PET-MAD-S 1.6 (machine-learned potential) run on zinc-blende aluminum monophosphide [F-43m, no. 216] finished: mean atomic volume = 21 Å³/atom
DFT-r2SCAN run on HfTiSe4, La substituting for Hf in a sheet, 1 in 6 finished: substitution energy = 0.5 eV
DFT (LDA) run on F4PbSr [R-3m, no. 166] finished: theoretical bandgap energy = 4.4 eV
PBE+D3(BJ) run on S3TeW2 [P3m1, no. 156] finished: unit-cell parameter a = 3.231 Å, unit-cell parameter c = 12.51 Å
DFT-PBE run on WC-type TaC [P-6m2], neutral H interstitial, 36-atom cell finished: N(E) within ~0.4 eV of E_F = 0.660 states/eV per atom
DFT-PBEsol run on BiInSe2Te [R3m, no. 160], nanosheet, 3 layers (remark: doubtful) finished: electron affinity (EA) = 4.9 eV
DFT-PBEsol run on Au2Ca3Hg2Sr3 [Amm2, no. 38] finished: E_f = -0.6 eV atom⁻¹
RPBE run on Sn3Y [Pm-3m, no. 221], (111) slab, 10.6 Å film (remark: doubtful: it includes the strain energy of another functional's geometry) finished: surface energy = 0.3 J m⁻²
DFT-r2SCAN run on Ge2N4Sn [Cc, no. 9] finished: unit-cell parameter a = 6.947 Å, cell parameter along the b axis = 10.07 Å, unit-cell parameter c = 6.069 Å, conventional unit-cell parameter β = 124.4 deg
DFT-PBEsol run on GeRu2Si [P21, no. 4] finished: shear modulus (VRH average) = 99.02 GPa, isotropic Young's modulus in the Voigt–Reuss–Hill (VRH) scheme = 257.1 GPa, VRH Poisson's ratio = 0.298, isotropic aggregate V_P = 6.083 km/s, polycrystalline transverse sound velocity = 3.263 km/s
DFT-PBEsol run on FeNiPd [Imm2, no. 44], (010) slab, 3.5 Å film finished: work function = 4.7 eV
PET-OMat-S (machine-learned potential) run on H8HfV4Zr [I-4, no. 82] finished: bulk modulus = 160 GPa
HSE03 run on Br2NbP2Sc [Pm, no. 6], nanosheet, 3 layers finished: theoretical minimum vertical band gap = 1.284 eV
DFT-PBE run on AgAl6 [R-3, no. 148], (11-20) slab, 7.5 Å film finished: work function = 4.3 eV
revPBE run on AuSn2 [Fm-3m, no. 225], (111) slab, 15.4 Å film (remark: doubtful: it includes the strain energy of another functional's geometry) finished: surface energy = 0.3 J m⁻²
revPBE run on PdZnAl, (110) film, about 8 Å thick finished: theoretical bandgap energy = 0.0 eV
PET-OMAD-S+D3(BJ) (machine-learned potential) run on S5SeW3 [Cm, no. 8], nanosheet, 1 layer finished: energy of cleavage = 0.9 J m⁻²
DFT (LDA) run on Co2Ge2La [I4/mmm, no. 139], (100) slab, 8.0 Å film finished: N(E) within ~0.2 eV of E_F = 0.706 states/eV per atom
PBE+D3(BJ) run on ZrSnSSe3 [Cm] finished: theoretical largest spacing between adjacent energy levels near the Fermi level = 0.371 eV, theoretical energy of the lowest unoccupied state relative to the highest occupied state = 0.371 eV
DFT (LDA) run on NiCu [P-6m2], Co substituting for Cu, 12.5% Co finished: N(E) within ~0.4 eV of E_F = 1.153 states/eV per atom, spin polarization ratio near the Fermi energy = -37.69 %, total magnetic moment per cell = 3.975 Bohr magnetons, largest local spin magnetic moment μ_spin = 1.589 Bohr magnetons
DFT-PBE run on Ge2PbSi [R3m, no. 160] finished: mean atomic volume = 27 Å³/atom
DFT-PBE run on antiperovskite CInSc3 finished: theoretical bandgap energy = 0.0 eV
DFT-PBE run on As2OSr4 [I4/mmm, no. 139], Ba_Sr (10-fold site), 1 in 20 (remark: doubtful: it includes the strain energy of another functional's geometry) finished: substitution energy = 0.0 eV
DFT (LDA) run on C4MoSi3 [P3m1, no. 156], Al_Si (site 3 of 3), 1 in 12 (remark: doubtful: the average over energy may be far from the value at the Fermi level itself, and can even change the other way) finished: N(E) within ~0.4 eV of E_F = 0.289 states/eV per atom